First-principles data

amorphous Si3N4 with 4.3 F and 4.3 NH per nm², N atom (bonded to 2 H and C, and to Si of the surface; donating an H bond to N) of intact adsorbed aniline, coverage 0.86 per nm² by HSE06 ΔSCF on r2SCAN+rVV10 geometries (remark: its lab check passed, but had no case like this; one small patch, and a learned potential made the glass; the surface is metastable, as it has a lower form) => N 1s binding energy (referenced to the vacuum level of the adsorbate-free surface, calibrated to one measured line) 405.62 eV, XPS chemical shift of N 1s from the substrate component 2.71 eV
aniline adsorbed on α-cristobalite SiO2(101) with 4.9 OCH3 per nm², molecularly adsorbed at 0.61 per nm² by r2SCAN+rVV10 (remark: at best metastable, as a reacted form is lower in r2SCAN+rVV10) => deformation energy of the surface 0.10 eV, adsorbate contribution to the deformation energy 0.01 eV, interaction energy between the deformed adsorbate and the deformed surface -0.75 eV, ΔEc,nl on adsorption (nonlocal dispersion term) -0.31 eV
Al(C2H5)Br2* → AlBr2* + C2H5* on aluminum-terminated D0₂₃-phase ZrAl3(110) by harmonic transition-state theory on RPBE//rev-vdW-DF2 (remark: the saddle is mainly another motion than the bond's breaking) => log10(kf/s⁻¹) at 200 °C 8.4, log10(kf/s⁻¹) at 300 °C 9.1, log10(kf/s⁻¹) at 400 °C 9.6, 300 °C reverse rate constant per site at unit coverages, log10(k/s⁻¹) 9.4, base-10 logarithm of the reactive sticking coefficient at 300 °C -0.1
amorphous In-Ga-Zn-O (In:Ga:Zn = 1:3:6), O atom (bonded to 2 Ga and 1 Zn; to 2 Ga and 2 Zn without the defect; 3.24 Å from the defect) at an O vacancy (charge 0; the missing O was bonded to 1 Ga and 3 Zn; nearest metals Zn at 1.7 Å, Zn at 1.7 Å, Zn at 1.9 Å, Ga at 2.1 Å and Ga at 3.3 Å) by HSE06 on r2SCAN geometries (remark: such values missed their lab check; a learned potential made the glass) => NQCC C_Q for ¹⁷O 4.13 MHz
reaction Ru(dmbd)(CO)3* → Ru(dmbd)(CO)2* + CO* on Ru(0001) precovered with 3.8 CO per nm², 1.59 nm² cell, dmbd: 2,3-dimethylbutadiene by r2SCAN+rVV10//rev-vdW-DF2 (remark: the same calculation in rev-vdW-DF2 missed its lab check on clean surfaces' barriers) => apparent activation energy relative to the gas-phase reactant -4.16 eV
indium gallium zinc oxide (R3m, #160), Mn dopant on an In site (MnIn), ordered cell, defect charge +1, 2S = 3 by HSE06 (remark: its small supercell probably lowers the symmetry) => d_Mn–O (4 nearest O) 1.96 Å, harmonic manganese–oxygen stretch constant for the 4 closest oxygen atoms 3.4 eV/Å², distance between Mn and its 5th closest O neighbour 1.96 Å, spring constant along the line from manganese to the 5th closest oxygen atom 3.2 eV/Å², distance between Mn and its 6th closest O neighbour 1.98 Å, spring constant along the line from manganese to the 6th closest oxygen atom 2.7 eV/Å²
BPSG with an atomic ratio B:P:Si = 3:2:14 (modeled as Si28B6P4O75), reaction Si-O + HBr → Si-Br + H-O of one molecule with one Si-O bond, single reaction site picked for a low TS: breaking bond 1.62 Å, first shell of attacked Si 4 O, first shell of leaving O 2 Si, angle at leaving atom 137° by r2SCAN+rVV10 (remark: this method missed its lab check on reaction energies; the glass is a bond-switching model) => free energy change of the reaction at 25 °C with every gaseous species at 1 bar 1.28 eV, free energy change of the reaction at 400 °C with every gaseous species at 1 bar 1.85 eV, free energy change of the reaction at 900 °C with every gaseous species at 1 bar 2.58 eV
single Ni adatom on Ti(0001) with both in-plane lattice constants reduced by 1.5% by r2SCAN+rVV10 (remark: this method missed its lab check on metal adatoms) => adatom adsorption energy E_ads (gas-phase atom as zero, negative if bound) -4.507 eV
bare CoSi2(111), ending in a Si-Co-Si trilayer, ordered monolayer of the thiol C4H10S (R-SH → RS* + ½ H2, R = butyl) by rev-vdW-DF2 (remark: not checked against measurements; a small difference, which magnifies errors) => ΔE per added molecule (3.28 → 4.10 molecules/nm², ΔE < 0 favorable) -1.1 eV, ΔE per added molecule (4.10 → 5.47 molecules/nm², ΔE < 0 favorable) 0.0 eV
an S vacancy with added H near the interface of amorphous SiO2 on monolayer MoS2, 1.5 Å into the monolayer MoS2 from interface 1 by r2SCAN+rVV10 (remark: one site in one model; one charge is only metastable; the same calculation in HSE06 missed its lab check) => defect level (-1/-2) above the valence band edge of monolayer MoS2 2.18 eV
alpha-aluminum oxide, interstitial Ta (Ta_i), spin magnetic moments of 2 and 1 μB in charge states -1 and -2, respectively, metastable in charge state -1 by HSE06 (remark: one charge is never the lowest (negative U)) => configuration coordinate displacement ΔQ for the -1/-2 transition 1.97 amu^½ Å, ΔR_max between charge states -1 and -2 0.16 Å
O-modified Ge(100) (0.8 O atoms/nm² added to the clean p(2×2) buckled-dimer surface), recoil ejection of Ge from the surface, outward normal kick, Ge site with 2 Ge-Ge and 1 Ge-O bonds to the surface, 0.07 Å down from the uppermost atom, 1.28 nm² surface cell at 0 K by r2SCAN (remark: Bader's method divides the host's own bonds unreliably) => net Bader charge of the kicked germanium atom prior to recoil 0.64 e, pre-recoil average Bader net charge of the germanium atoms bonded to it -0.08 e
P63mc phase of InN incorporating 2.0×10²¹ Ge atoms per cm³ in place of 6.25% of its In atoms, neutral dopants in a periodic supercell, undoped r2SCAN lattice parameters, without SOC by HSE06 on r2SCAN geometries (remark: this method missed its lab check) => Burstein–Moss shift of the undoped host at the same electron concentration in the rigid-band approximation 2.386 eV, optical effective mass of the undoped host in the rigid-band approximation at the same electron concentration 0.522 m_0, bare plasma energy for the same number of electrons in the rigid bands of the undoped host 2.30 eV
hydroxylated bixbyite In2O3(111), with 3.4 bridging OH per nm², C atom (in C9H21O3Ti; bonded to 3 H and C; one of 6 alike) of the adsorbed product of the step O-H* + Ti(OiPr)4 → O-Ti(OiPr)3* + iPrOH, coverage 0.56 per nm² by r2SCAN+rVV10 (remark: the product may have lower forms) => bond distance R(C–H) 1.09 Å, C–C bond length 1.52 Å, perpendicular height above the outermost heavy atom of the adsorbate-free substrate 2.5 Å
Co atom dissolved interstitially in amorphous MgSiO3, cell average, taking the minimum-energy configuration from each cell by r2SCAN (remark: not checked against measurements; a learned potential made the glass) => (+2/+1) defect level above the top of the valence band 1.98 eV, (+1/-1) defect level above the top of the valence band 3.49 eV
cristobalite-like GeSe2 (I-42d), Mn on Ge's site by HSE06 => nearest-neighbour distance dNN of Mn (neighbour: Se), charge 0 2.39 Å, off-center distance of the Mn dopant, charge state 0 0.24 Å, nearest-neighbour distance dNN of Mn (neighbour: Se), charge -1 2.44 Å, off-center distance of the Mn dopant, charge state -1 0.02 Å, nearest-neighbour distance dNN of Mn (neighbour: Se), charge -2 2.51 Å, off-center distance of the Mn dopant, charge state -2 0.01 Å
AlN (P63mc) with C on 2.78% of the Al sites (1.3×10²¹ cm⁻³), periodic array of neutral dopants, at the undoped r2SCAN lattice, site symmetry m, no spin-orbit coupling by HSE06 on r2SCAN geometries (remark: not checked against measurements; the conduction band edge is ill-defined) => doping-induced shift of the lowest level of the split conduction band edge (minority spin) -0.260 eV, minority-spin CB edge spectral weight in the lowest split component 32 %, shift due to doping of the second-lowest minority-spin level arising from the splitting of the conduction band minimum (CBM) -0.043 eV, spectral weight of the second-lowest-energy component of the split conduction band minimum in the minority-spin channel 56 %
amorphous In-Ga-Zn oxide (In:Ga:Zn = 4:1:1), O atom (bonded to 2 In and 1 Ga; 3.83 Å from the defect) at an O vacancy holding one H (charge -1; as H on metal; the missing O was bonded to 1 In and 2 Ga; nearest metals Ga at 1.6 Å, In at 1.7 Å, Ga at 2.1 Å, In at 3.5 Å and In at 3.6 Å) by LAK on r2SCAN geometries (remark: such values missed their lab check; a learned potential made the glass; it may ionize in a larger cell; metals trap two of the electrons, and in HSE06 such forms are almost never as stable as charge +1) => NQCC C_Q for ¹⁷O 4.73 MHz
a 2-atom Mn cluster on monolayer 1T-HfS2, unreacted with the surface by rev-vdW-DF2 (remark: the same calculation in r2SCAN+rVV10 missed its lab check) => ΔE(upright or heaped − flat-lying) 0.84 eV
slab of Pca2_1 Hf0.5Zr0.5O2(111) in contact on both sides with the (111) surface of short-circuited rhodium electrodes, 6 cation planes thick, ordered alloy, fcc Rh strained to fit the film, abrupt single-domain model, polarization counted from cubic fluorite, with 1/2 O added for each outermost cation at its top interface, polarized away from the top interface by LDA on r2SCAN+rVV10 geometries (remark: not checked against measurements; includes any change in the interface's reconstruction) => formation energy of the O-rich interface from the stoichiometric one, referenced to O2 at 0 K without correction -2.08 eV per O added
sinoite (disilicon dinitride oxide), antisite N on the O sublattice next to an Al dopant on a Si site (NO–AlSi), charge 0, spin 1, about C1 symmetry, nucleus: Si with 4 N at 1.69 to 1.75 Å, 1.75 Å from the atom with the most spin by PBEsol on HSE06 geometries (remark: the isotropic part lacks core polarization) => isotropic ²⁹Si hyperfine parameter A_iso 22.2 MHz, b(²⁹Si) (A∥ = a + 2b) -0.40 MHz
reaction Ru(Me-amd)2(CO)2* → Ru(Me-amd)(CO)2* + Me-amd* on Al-terminated RuAl(100) precovered with 1.9 Me-amd per nm², 1.61 nm² cell, Me-amd: N,N'-dimethylacetamidinate by r2SCAN+rVV10//rev-vdW-DF2 (remark: the same calculation in rev-vdW-DF2 missed its lab check on clean surfaces' barriers; DFT didn't follow the whole path) => activation energy from the adsorbed reactant 0.70 eV
IrO2 (P42/mnm), dissolved Fe, rich limits set by the pure elements or spontaneous vacancies, ignoring other compounds by optB86b-vdW on r2SCAN geometries (remark: the same calculation in r2SCAN missed its lab check; this route is in doubt) => equilibrium activation energy for diffusion by the Ir vacancy mechanism, relative to its most stable site (Ir-rich limit) 6.96 eV, Q (V_Ir mechanism, equilibrium, O-rich, from the most stable site) 4.12 eV
SiH2Cl2 on the Si-terminated IrSi(011) surface (axes b < a < c) with a precoverage of 5.1 F per nm², periodic surface cell of 1.57 square nanometres by rev-vdW-DF2 (remark: it may split as it lands) => d_min(H–Ir), adsorbate H to surface Ir 1.92 Å, adsorbate Cl–Si bond length 2.04 Å, maximum Si-H bond length within the adsorbate 1.56 Å